DFT results

At the r2SCAN+rVV10 level, Ta5Si3As (space group #2) shows a volume of 16.0 Å³ per atom.